First-principles data

* monoclinic HfO2 [P21/c], Nb on Hf's site next to a vacancy of O, on the O site with 3 Hf neighbours at a mean 2.08 Å, net spin 1 μB at charge +2 and 0 μB at charge +1: HISS (remark: a lower electronic state was found; such barriers missed their lab check, and real ones can be far lower) Marcus electron-capture barrier, q = +2 0.28 eV